First-principles data

Within r²SCAN+rVV10, AcNpN$_2$I in #11 is found to have a VB1–VB2 splitting in the spin channel of the VBM of 0.00 eV.

CrZrNbO$_6$ in #102 was studied in r²SCAN+U, where its VB1–VB2 splitting in the spin channel of the VBM equals 0.00 eV.

Bi2CdTcO6 in R3 was studied in DFT (r2SCAN), where its VB1–VB2 splitting in the spin channel of the VBM equals 0.14 eV.

Within DFT (r2SCAN), NaHgF$_4$ in #12 is found to have a VB1–VB2 splitting in the spin channel of the VBM of 0.62 eV.

LaEu$_2$TaO$_6$ in #12 was studied in DFT (r2SCAN), where its VB1–VB2 splitting in the spin channel of the VBM equals 0.00 eV.

LiBa$_2$PtO$_6$ in #225 was studied in DFT (r2SCAN), where its VB1–VB2 splitting in the spin channel of the VBM equals 0.08 eV.

Within DFT (r2SCAN), Ca3CuIrO6 in C2/c is found to have a VB1–VB2 splitting in the spin channel of the VBM of 0.12 eV.

Within r²SCAN+rVV10, CsCmTe$_2$ in #194 is found to have a VB1–VB2 splitting in the spin channel of the VBM of 0.00 eV.

MnTi2GeO6 in R3 was studied in r²SCAN+U, where its VB1–VB2 splitting in the spin channel of the VBM equals 0.36 eV.

CsBe2UF8 in R32 was studied in r²SCAN+U, where its VB1–VB2 splitting in the spin channel of the VBM equals 0.00 eV.

Within r²SCAN+U+rVV10, K3Na3CoBr8 in R-3m is found to have a VB1–VB2 splitting in the spin channel of the VBM of 0.01 eV.

Within DFT (r2SCAN), Ca$_3$CdN in #221 is found to have a VB1–VB2 splitting in the spin channel of the VBM of 0.00 eV.

NaAg$_2$AlF$_8$ in #12 was studied in DFT (r2SCAN), where its VB1–VB2 splitting in the spin channel of the VBM equals 0.03 eV.

Within r²SCAN+U, CsBa$_2$Mn$_2$F$_{11}$ in #139 is found to have a VB1–VB2 splitting in the spin channel of the VBM of 0.01 eV.

double perovskite Sr$_2$InOsO$_6$ was studied in DFT (r2SCAN), where its VB1–VB2 splitting in the spin channel of the VBM equals 0.14 eV.

Within r²SCAN+U, In$_3$CrO$_6$ in #14 is found to have a VB1–VB2 splitting in the spin channel of the VBM of 0.00 eV.

Tl$_2$MgMnO$_6$ in #146 was studied in DFT (r2SCAN), where its VB1–VB2 splitting in the spin channel of the VBM equals 0.00 eV.

Gd$_2$Si$_4$CN$_6$ in #14 was studied in DFT (r2SCAN), where its VB1–VB2 splitting in the spin channel of the VBM equals 0.01 eV.

K$_2$Sc$_2$NpS$_6$ in #12 was studied in r²SCAN+rVV10, where its VB1–VB2 splitting in the spin channel of the VBM equals 0.03 eV.

Within r²SCAN+rVV10, MnIn2Se3S in P1 is found to have a VB1–VB2 splitting in the spin channel of the VBM of 0.10 eV.

Within DFT (r2SCAN), Na$_2$HgGaF$_8$ in #65 is found to have a VB1–VB2 splitting in the spin channel of the VBM of 0.00 eV.

Ba3ZnW2O9 in C2 was studied in r²SCAN+U, where its VB1–VB2 splitting in the spin channel of the VBM equals 0.12 eV.

Within DFT (r2SCAN), CsRb$_2$PtO$_4$ in #71 is found to have a VB1–VB2 splitting in the spin channel of the VBM of 0.01 eV.

Ce2HCl3 in C2/m was studied in r²SCAN+U, where its VB1–VB2 splitting in the spin channel of the VBM equals 0.20 eV.